NH$_{2}$NH on Ru(0001) with 1.3 chd nm⁻² preadsorbed, 1.59 nm² cell, chd: 1,3-cyclohexadiene by rev-vdW-DF2 (remark: the search may have missed a lower arrangement of the layer) -> d(N_ads–Ru_surf), shortest 2.11 Å, N–H bond distance in the adsorbate 1.03 Å, N–N bond distance in the adsorbate 1.45 Å